gaseous SO2F2, name: sulfuryl fluoride; binary-encounter-Bethe (BEB) theory on Hartree-Fock orbitals with an ωB97M-V threshold (remark: not checked against measurements); peak total electron-impact ionisation cross-section 6.19 Å²; electron ionization (EI) cross-section peak energy 116 eV